DFT results

coherently strained Si0.5Ge0.5 on (001) silicon, Ge atom (bonded to 2 Ge at 2.46 Å and 1 Si at 2.46 Å; 2.1 Å from the defect's centre; 4.7 Å into the Si0.5Ge0.5 from the interface) at a Si vacancy (charge -2; 3.5 Å into the Si0.5Ge0.5 from the interface) in a stack / PBEsol ΔSCF on HSE06 geometries (remark: atoms' shifts narrowly missed their lab check; one small model of the interface) / ΔEB(Ge 2p) with respect to the mean EB inside the Si0.5Ge0.5 without the defect: -0.81 eV / initial-state (IS) core-level shift ΔEIS of Ge 2p, with the mean binding energy inside the defect-free Si0.5Ge0.5 taken as zero: -0.73 eV / contribution of final-state effects to the germanium 2p XPS peak shift from the mean position inside the Si0.5Ge0.5 without the defect: -0.08 eV